DFT results

Crystal	Case	Theory	Remark	NQCC C_Q for Ga-71 [MHz]
amorphous InGaZnO4	Ga atom (bonded to 5 O; 4.00 Å from the defect) at an O vacancy holding one H (charge +1; as H on metal; the missing O was bonded to 1 Ga and 3 Zn; nearest metals Zn at 1.8 Å, Zn at 1.9 Å, Zn at 2.6 Å, Ga at 3.0 Å and In at 3.4 Å)	LAK on r²SCAN geometries	such values missed their lab check; a learned potential made the glass; the sign means little, as η is near 1	10.9